With LAK on r²SCAN geometries, we obtain for an O atom (bonded to 1 In, 1 Ga and 2 Zn; 2.75 Å from the defect) at interstitial H (charge +1; as a hydroxyl; nearest metals Ga at 2.5 Å, Zn at 2.5 Å, Zn at 2.7 Å, Ga at 2.8 Å and Ga at 3.0 Å) in non-crystalline InGaZnO<sub>4</sub> (remark: such values missed their lab check; a learned potential made the glass; includes a lasting rearrangement of the glass) an oxygen-17 quadrupolar coupling C_Q of -2.43 MHz.